First-principles data

Calculations on LaAuAl3 (space group I4mm) (at 1.5 GPa) with MACE-MPA-0 (machine-learned potential) yield a lowest ω_opt(Γ) (< 0 if imaginary) of 72.00 cm⁻¹.
With r2SCAN meta-GGA, we obtain for Sc4InN5 (space group I4/mmm) a lowest ω_opt(Γ) (< 0 if imaginary) of 116.6 cm⁻¹.
With SevenNet-0 (machine-learned potential), we obtain for Al6NP5 (space group C222) a lowest ω_opt(Γ) (< 0 if imaginary) of 130.8 cm⁻¹.
Calculations on GaP (space group R-3m) (-0.75% biaxial strain in the (0001) plane) with DFT (PBEsol) yield a lowest ω_opt(Γ) (< 0 if imaginary) of 76.58 cm⁻¹.